Computed values

α-aluminium oxide in R-3c, rhombohedral, C substituting for O next to C substituting for Al, q = 0, S = 1/2, approximately C1 symmetry by PBEsol on HSE06 geometries -> summed spin population Σρ(Al) 0.09 electrons, summed spin population Σρ(C) 0.65 electrons, summed spin population Σρ(O) 0.26 electrons
wurtzite aluminium nitride in P63mc, hexagonal, Ge substituting for Al next to Ca substituting for Al, q = -1, S = 1/2, approximately C1 symmetry by DFT-HSE06 (remark: this charge is never the stable one) -> summed spin population Σρ(Al) 0.18 electrons, summed spin population Σρ(Ca) 0.00 electrons, summed spin population Σρ(Ge) 0.29 electrons, summed spin population Σρ(N) 0.53 electrons